[transition-state theory on r²SCAN+rVV10] a-TiO₂ (4.1 OH/nm²), HfCl4 adsorbed on a full inhibitor layer of trimethoxy(propyl)silane (bound by Si(nPr)(OMe)3 + H* → SiC5H13O2* + CH4O; 2.0 per nm²), less one molecule per cell,, 1.46 nm² supercell (remark: not checked against measurements; one patch of a glass that a learned potential made; with estimated vibrations): Arrhenius desorption activation energy of the intact molecule at 250 °C = 1.83 eV, log10(ν_des / s⁻¹) for desorption of the intact molecule at 250 °C = 17.9, log10 of the rate coefficient for molecular desorption in s⁻¹ at 150 °C = -4.0, log10 of the rate coefficient for molecular desorption in s⁻¹ at 250 °C = 0.2, log10 of the rate coefficient for molecular desorption in s⁻¹ at 350 °C = 3.0
[ωB97X-D3(BJ)] gaseous AuMe3(PMe3), name: trimethyl(trimethylphosphine)gold: shortest distance from the central gold atom to a ligand carbon atom = 2.066 Å, longest center-to-ligand Au–C distance = 2.112 Å, distance between Au and P = 2.322 Å, smallest C–Au–C bond angle = 88 °, ∠(C–Au–C)_max = 177 °, smallest angle subtended at gold by its carbon and phosphorus neighbours = 90 °
[r²SCAN + T-matrix and Boltzmann transport] α-aluminium oxide, point defect Sr(Al), defect charge -1, with off-site relaxation of Sr, no phonon scattering by electrons or holes, mean over crystal directions (remark: this method missed its lab check on dopants that give free carriers; the defect's scattering is probably a little low): concentration of defects at which the phonon thermal conductivity at room temperature falls by 10% = 1.9e+19 per cm³, concentration of defects at which the phonon thermal conductivity at room temperature falls by 50% = 3.4e+20 per cm³
[r²SCAN with HSE06 band edges] cubic carbon in Fd3̄m, point defect Zn(C), μ_i = μ_i(pure element) for every species (remark: not converged with the cell's size; not checked against measurements): ΔH_f (E_F = E_VBM + E_g/2) = 9.32 eV, thermodynamically stable charge state at E_F = E_VBM + E_g/2 = -1 e
[DFT (r2SCAN)] β-trisilicon tetranitride, (P(Si) + Ge(Si)) complex, charge -1, atom: P with 3 N at 1.73 to 1.77 Å, part of the defect: P Bader charge q (ground state) = 2.03 e
[HISS] 4H-carborundum, point defect V(C), at the k site of C, total magnetic moment 1 μ_B for q = -1 and 0 μ_B for q = -2 (remark: one charge is never the lowest (negative U); this level is far from its measurements; this method missed its lab check): trap level E_t − E_v (-1/-2) = 3.08 eV, trap depth E_c − E_t (-1/-2) = 0.60 eV
[B2GP-PLYP-D3(BJ)//ωB97X-D3(BJ)] Br⁺ fragment ion production via e⁻ + IrBr(CO) → Ir(CO) + Br⁺ + 2e⁻ in the gas phase (remark: not checked against measurements): thermodynamic threshold energy at 0 K = 14.43 eV
[rev-vdW-DF2] reaction Hf(N(CH3)2)4(NH)* → Hf(N(CH3)2)4* + NH* on Hf/N-terminated HfN(100) (remark: this method puts whole depositions too far uphill; the program warned about an electronic state): reaction energy with each species adsorbed separately = 1.81 eV
[ωB97M-V//ωB97X-D3(BJ)] gas-phase dissociation CH2Ph⁻ → Ph + CH2⁻, parent molecule: benzyl radical (remark: not checked against measurements): D(0 K) = 5.52 eV
[optB88-vdW//rev-vdW-DF2] surface reaction CH₃CHC_ads → CH₂CHC_ads + H_ads on CoSi(100), Co/Si termination (remark: the same calculation in rev-vdW-DF2 missed its lab check): reaction barrier measured from the adsorbed reactant = 0.65 eV
[DFT (r2SCAN)] In-Ga-Zn oxide (amorphous, 10:1:1 metal atomic ratio), In atom (neighbours O at 2.06, 2.12, 2.17, 2.20, 2.35 and 2.43 Å; nearest metal In at 3.25 Å; 5.93 Å from the defect) at an O vacancy holding one H (charge 0; as H on metal; the missing O was bonded to 4 In; nearest metals In at 1.9 Å, In at 2.3 Å, Zn at 2.6 Å, In at 2.8 Å and In at 2.9 Å) (remark: not checked against measurements; a learned potential made the glass; it may ionize in a larger cell; this method's Ga and In couplings were 30 to 70% too small in two measured radicals; the isotropic part lacks core polarization; this form is never the stable one in HSE06): isotropic ¹¹⁵In HFCC = 114 MHz, principal value of A(¹¹⁵In) with the smallest magnitude = 111 MHz, second-strongest principal hyperfine coupling to the indium-115 nucleus = 112 MHz, ¹¹⁵In A-tensor principal value (largest by absolute value) = 120 MHz
[r²SCAN + defect scattering theory] Hf2Si in I4/mcm, interstitial Cl (remark: not checked against measurements): orientationally averaged specific residual resistivity (dilute limit) = 46.2 μΩ cm per at.%, Δρ_0,a/c in the dilute limit = 59.5 μΩ cm per at.%, specific residual resistivity along the c axis (dilute limit) = 19.5 μΩ cm per at.%